Relaxed structures from a DFT study of Ca on Ga's site next to interstitial Be in GaN (P63mc)

They can include metastable forms, forms that only their symmetry keeps from distorting, and reference structures, such as a clean host or a free molecule. Many lattices were held, and may come from another functional. Learned potentials proposed many of the starting structures, and made any amorphous part.

A supercell with the defect (1 Be, 1 Ca, 35 Ga and 36 N atoms, charge +1), relaxed in r2SCAN:
73
Lattice="-7.9599 2.7574 5.1846 7.9599 -2.7574 5.1846 4.7759 8.2721 5.1846" pbc="T T T"
N 0.003 1.838 2.011
Ga -1.599 0.913 2.622
Ga 1.581 0.873 2.636
N 5.157 0.706 4.421
N 6.433 -1.73 4.52
N 1.408 0.804 4.507
N 3.186 3.937 4.452
N -1.635 0.897 4.557
N -3.143 3.661 4.6
N 0.024 3.686 4.559
Ca 3.279 1.82 5.079
Ga -3.199 1.816 5.176
Ga -0.027 1.821 5.164
Ga -1.562 4.608 5.169
Ga 1.61 4.663 5.162
Ga 4.757 4.676 5.179
Ga 3.193 7.373 5.167
Ga 4.681 -1.013 5.272
Ga 6.414 1.968 5.275
N -3.187 1.805 7.122
N -0.001 1.834 7.136
N -1.556 4.611 7.115
N 1.628 4.62 7.126
N 4.773 4.604 7.131
N 7.953 4.597 7.131
N 6.369 7.334 7.132
N -0.005 7.359 7.136
N 3.185 7.376 7.114
N 4.765 -0.92 7.175
N 6.367 1.848 7.177
N -4.772 4.596 7.199
N 3.195 1.837 7.314
Ga -1.588 0.861 7.672
Ga -3.149 3.663 7.668
Ga 0.06 3.699 7.665
Ga 1.611 0.918 7.788
Ga 4.767 0.927 7.838
Ga 7.968 0.928 7.806
Ga 3.201 3.67 7.799
Ga 6.358 3.706 7.789
Ga 9.531 3.673 7.771
Ga -1.594 6.441 7.768
Ga 4.77 6.435 7.773
Ga 7.952 6.428 7.777
Ga -4.78 6.495 7.755
Ga 1.592 6.455 7.759
Ga -0.027 9.187 7.79
Be -1.439 2.675 9.418
N -0.052 3.568 9.7
N 6.357 3.681 9.725
N 9.532 3.764 9.719
N 1.56 6.407 9.709
N 4.732 6.389 9.715
N 7.913 6.44 9.731
N -1.607 6.472 9.726
N -0.001 9.176 9.725
N -3.166 9.265 9.721
N 1.672 0.876 9.755
N 3.166 3.672 9.761
Ga 3.164 7.32 10.347
Ga 3.231 1.838 10.383
Ga 1.585 4.582 10.352
Ga 4.763 4.584 10.369
Ga 7.926 4.604 10.375
Ga 6.288 7.33 10.379
Ga 0.005 7.362 10.37
Ga -1.561 10.083 10.384
Ga 0.206 1.718 10.519
N 1.556 4.599 12.283
N 4.794 4.601 12.303
N 3.178 7.312 12.306
N 6.358 7.353 12.328
Ga 4.783 6.425 12.963

A supercell with the defect (1 Be, 1 Ca, 35 Ga and 36 N atoms, charge +1), relaxed in HSE06:
73
Lattice="-7.9599 2.7574 5.1846 7.9599 -2.7574 5.1846 4.7759 8.2721 5.1846" pbc="T T T"
N 0.003 1.837 2.009
Ga -1.6 0.913 2.621
Ga 1.581 0.872 2.635
N 5.155 0.708 4.423
N 6.433 -1.727 4.52
N 1.406 0.801 4.504
N 3.187 3.938 4.452
N -1.636 0.897 4.556
N -3.144 3.662 4.601
N 0.023 3.686 4.558
Ca 3.274 1.821 5.084
Ga -3.199 1.817 5.174
Ga -0.027 1.819 5.161
Ga -1.562 4.607 5.167
Ga 1.611 4.662 5.159
Ga 4.757 4.677 5.178
Ga 3.194 7.369 5.168
Ga 4.684 -1.011 5.271
Ga 6.415 1.966 5.274
N -3.187 1.805 7.121
N -0.001 1.834 7.136
N -1.557 4.61 7.114
N 1.626 4.619 7.127
N 4.773 4.604 7.132
N 7.953 4.597 7.132
N 6.37 7.332 7.133
N -0.005 7.359 7.136
N 3.184 7.375 7.115
N 4.764 -0.921 7.174
N 6.367 1.848 7.175
N -4.771 4.595 7.2
N 3.195 1.837 7.323
Ga -1.588 0.863 7.668
Ga -3.148 3.662 7.666
Ga 0.058 3.699 7.66
Ga 1.611 0.918 7.792
Ga 4.767 0.927 7.839
Ga 7.968 0.927 7.804
Ga 3.2 3.67 7.801
Ga 6.358 3.705 7.788
Ga 9.532 3.674 7.77
Ga -1.594 6.441 7.767
Ga 4.77 6.434 7.774
Ga 7.952 6.427 7.777
Ga -4.778 6.495 7.756
Ga 1.591 6.453 7.758
Ga -0.027 9.186 7.789
Be -1.44 2.676 9.413
N -0.054 3.568 9.701
N 6.358 3.681 9.725
N 9.534 3.764 9.72
N 1.56 6.407 9.71
N 4.732 6.389 9.716
N 7.917 6.441 9.733
N -1.606 6.469 9.728
N -0.001 9.177 9.725
N -3.165 9.265 9.722
N 1.669 0.877 9.761
N 3.167 3.672 9.764
Ga 3.165 7.32 10.346
Ga 3.23 1.838 10.382
Ga 1.589 4.584 10.353
Ga 4.764 4.585 10.369
Ga 7.927 4.604 10.374
Ga 6.288 7.33 10.377
Ga 0.004 7.362 10.37
Ga -1.561 10.083 10.384
Ga 0.203 1.72 10.519
N 1.556 4.599 12.285
N 4.794 4.601 12.304
N 3.178 7.315 12.307
N 6.358 7.353 12.329
Ga 4.782 6.426 12.962

A supercell with the defect (1 Be, 1 Ca, 35 Ga and 36 N atoms, charge +1), relaxed in PBEsol:
73
Lattice="-7.9599 2.7574 5.1846 7.9599 -2.7574 5.1846 4.7759 8.2721 5.1846" pbc="T T T"
N 0.002 1.838 2.013
Ga -1.6 0.913 2.622
Ga 1.582 0.874 2.638
N 5.153 0.708 4.419
N 6.432 -1.737 4.521
N 1.41 0.806 4.509
N 3.185 3.933 4.454
N -1.635 0.897 4.557
N -3.144 3.662 4.599
N 0.023 3.686 4.559
Ca 3.279 1.818 5.082
Ga -3.2 1.817 5.175
Ga -0.028 1.822 5.164
Ga -1.563 4.608 5.168
Ga 1.609 4.661 5.161
Ga 4.757 4.673 5.18
Ga 3.194 7.368 5.169
Ga 4.685 -1.011 5.272
Ga 6.414 1.964 5.274
N -3.189 1.805 7.121
N -0.002 1.835 7.137
N -1.558 4.612 7.114
N 1.628 4.62 7.126
N 4.773 4.604 7.132
N 7.953 4.597 7.132
N 6.37 7.334 7.134
N -0.006 7.359 7.136
N 3.185 7.375 7.115
N 4.764 -0.921 7.176
N 6.367 1.848 7.177
N -4.774 4.597 7.196
N 3.194 1.837 7.313
Ga -1.59 0.86 7.67
Ga -3.152 3.664 7.666
Ga 0.059 3.702 7.662
Ga 1.61 0.919 7.79
Ga 4.767 0.927 7.836
Ga 7.968 0.928 7.805
Ga 3.201 3.67 7.799
Ga 6.359 3.706 7.789
Ga 9.532 3.673 7.772
Ga -1.594 6.442 7.77
Ga 4.771 6.436 7.775
Ga 7.952 6.428 7.779
Ga -4.779 6.495 7.757
Ga 1.592 6.455 7.76
Ga -0.027 9.187 7.79
Be -1.433 2.672 9.391
N -0.047 3.573 9.701
N 6.357 3.682 9.725
N 9.532 3.762 9.72
N 1.562 6.408 9.71
N 4.734 6.39 9.716
N 7.915 6.44 9.732
N -1.606 6.471 9.727
N -0.002 9.176 9.725
N -3.165 9.261 9.722
N 1.669 0.876 9.756
N 3.168 3.673 9.76
Ga 3.165 7.32 10.347
Ga 3.229 1.838 10.381
Ga 1.588 4.584 10.353
Ga 4.764 4.585 10.37
Ga 7.926 4.604 10.375
Ga 6.29 7.332 10.38
Ga 0.005 7.362 10.372
Ga -1.562 10.083 10.385
Ga 0.203 1.719 10.522
N 1.557 4.599 12.285
N 4.794 4.601 12.304
N 3.178 7.312 12.306
N 6.357 7.354 12.329
Ga 4.783 6.425 12.964

A supercell with the defect (1 Be, 1 Ca, 35 Ga and 36 N atoms, charge +1), relaxed in RPBE:
73
Lattice="-7.9599 2.7574 5.1846 7.9599 -2.7574 5.1846 4.7759 8.2721 5.1846" pbc="T T T"
N 0.001 1.839 2.016
Ga -1.6 0.913 2.623
Ga 1.583 0.875 2.641
N 5.153 0.709 4.421
N 6.433 -1.735 4.521
N 1.419 0.812 4.516
N 3.185 3.927 4.456
N -1.633 0.897 4.559
N -3.143 3.661 4.6
N 0.025 3.686 4.561
Ca 3.286 1.819 5.079
Ga -3.2 1.816 5.175
Ga -0.025 1.823 5.166
Ga -1.561 4.609 5.168
Ga 1.61 4.662 5.162
Ga 4.756 4.674 5.18
Ga 3.193 7.371 5.167
Ga 4.683 -1.012 5.273
Ga 6.416 1.966 5.276
N -3.189 1.804 7.122
N -0.003 1.835 7.139
N -1.557 4.613 7.115
N 1.63 4.621 7.126
N 4.773 4.604 7.131
N 7.953 4.596 7.132
N 6.369 7.335 7.134
N -0.006 7.36 7.136
N 3.185 7.376 7.114
N 4.765 -0.919 7.177
N 6.366 1.847 7.179
N -4.775 4.598 7.198
N 3.194 1.837 7.302
Ga -1.59 0.858 7.671
Ga -3.152 3.665 7.665
Ga 0.06 3.703 7.663
Ga 1.61 0.92 7.786
Ga 4.765 0.928 7.836
Ga 7.968 0.928 7.807
Ga 3.201 3.669 7.797
Ga 6.358 3.706 7.788
Ga 9.531 3.671 7.772
Ga -1.595 6.441 7.77
Ga 4.77 6.437 7.773
Ga 7.951 6.427 7.779
Ga -4.781 6.494 7.756
Ga 1.592 6.456 7.759
Ga -0.028 9.187 7.79
Be -1.434 2.673 9.392
N -0.048 3.57 9.7
N 6.356 3.682 9.725
N 9.531 3.764 9.72
N 1.559 6.407 9.709
N 4.733 6.39 9.715
N 7.913 6.441 9.731
N -1.609 6.472 9.726
N -0.001 9.176 9.725
N -3.166 9.264 9.722
N 1.673 0.876 9.753
N 3.167 3.672 9.759
Ga 3.164 7.319 10.347
Ga 3.231 1.839 10.384
Ga 1.585 4.582 10.35
Ga 4.763 4.584 10.369
Ga 7.924 4.605 10.376
Ga 6.289 7.333 10.38
Ga 0.004 7.361 10.371
Ga -1.561 10.083 10.385
Ga 0.206 1.718 10.523
N 1.555 4.598 12.282
N 4.793 4.6 12.303
N 3.178 7.309 12.306
N 6.357 7.354 12.329
Ga 4.783 6.424 12.963
